Computed values

* α-cristobalite SiO2(101) with 4.9 single silanols per nm², etch step (*O)3SiCl + HF(g) → (*O)3SiF + HCl(g) (HF replacing Cl), 1.63 nm² cell: r²SCAN+rVV10 (remark: charges from the smooth valence density) transition-state Bader charge q of the reacting silicon atom 3.19 e, transition-state Bader charge q of the reacting chlorine atom -0.67 e, transition-state Bader charge q of the reacting fluorine atom -0.80 e, transition-state Bader charge q of the reacting hydrogen atom 0.67 e